Calculated properties

Sr₃Zn₈ in Immm, orthorhombic by r2SCAN meta-GGA => compression modulus 45 GPa
Hf6C5 in C2/m, (131) surface by r2SCAN meta-GGA => γ_surf 2.00 J/m2
LiCd2InSe4 in Cm by a model fitted to full electron-phonon transport (PBEsol, on bands fitted to HSE06's, with spin-orbit coupling) (remark: not converged) => highest direction-averaged hole power factor (PF), modeled by a fit to full matrix elements 5.9 μW/(cm K²)
Cu₂GeSeS₂ in Imm2, orthorhombic, temperature: 300 by Boltzmann equation in the hybrid HSE06 => mean phonon thermal conductivity at 300 K from Boltzmann transport with the HSE06 hybrid functional 3.52 W/m·K, lattice thermal conductivity along the least conductive direction at 300 K (BTE, HSE06) 2.96 W/m·K, κL anisotropy (max/min) at 300 K from the HSE06 phonon BTE 1.42, average phonon linewidth-to-frequency ratio at 300 K from the Boltzmann transport equation with HSE06 3.98 %, wave-like tunneling fraction of κL at 300 K from the Boltzmann transport equation with HSE06 3.28 %
Cu₂MgSnTe₄ in I4̄2m, tetragonal, temperature: 900, bands: hse06, carriers: electrons, doping: 19 by strained cells' levels (r2SCAN, without spin-orbit coupling) => electron DP constant 3.4 eV
Al₂GeO₄ in Ama2, orthorhombic by HSE06, on the structure from r2SCAN => ε∞ (HSE06) 3.04
YNiCuSi2 in I-4m2 by r2SCAN meta-GGA => magnetic moment 0.00 Bohr magnetons per atom
YSc2Te in Cmcm by r2SCAN+rVV10 => calculated energy band gap 0.00 eV
ScNi₄As₂ in P4₂/mnm, tetragonal by r2SCAN meta-GGA => mass density 7.75 g/cm^3, energy above the convex hull of competing phases -19 meV/atom, atomisation energy per atom 4.66 eV atom⁻¹, total DOS at the Fermi energy 0.63 per eV per atom
CrTiSbO₆ in P4₂nm, tetragonal, temperature: 300, mass of: Sb, mass: 50.0 by Boltzmann equation in r2SCAN+U, with Sb's mass set to 50 (remark: without scattering by spins) => orientation-averaged phonon thermal conductivity at 300 K from the Boltzmann transport equation using r²SCAN+U and a modified mass for one element 25.98 W/m·K, lattice thermal conductivity along the most conductive direction at 300 K from the Boltzmann transport equation (r2SCAN+U, atomic mass of one element changed) 30.47 W/m·K, minimum over directions of the lattice thermal conductivity κl at 300 K from r2SCAN+U Boltzmann transport with mass substitution on one element 23.73 W/m·K, max/min anisotropy of κ_lat at 300 K from the r2SCAN+U phonon BTE with mass substitution on one element 1.28, average κL without isotope scattering at 300 K (r2SCAN+U BTE, one element's mass changed) 26.28 W/m·K, a-axis lattice thermal conductivity at 300 K (BTE, r2SCAN+U, atomic mass of one element modified) 23.73 W/m·K
In₂AlP₃ in Imm2, orthorhombic by r2SCANh => calculated minimum direct band gap 2.33 eV, calculated band gap with SOC 2.32 eV, mass density 4.08 g/cm^3, energy above the convex hull of competing phases 7 meV/atom
Bi₂OSe₂ in P4/nmm, tetragonal by r2SCAN+rVV10 => shear modulus of elasticity 25 GPa, elastic modulus 66 GPa